r2SCAN+U, quasi-harmonic to first order run on CaMn2O3 (space group No. 164) finished: mean linear thermal expansivity α (r2SCAN+U, T = 300 K) = 12.6 ppm/K, r2SCAN+U mean CLTE, 300 K to 1000 K = 13.9 ppm/K, r2SCAN+U Grüneisen parameter γ at 300 K = 1.78, (∂p/∂T)_V (300 K, r2SCAN+U) = 5.28 MPa/K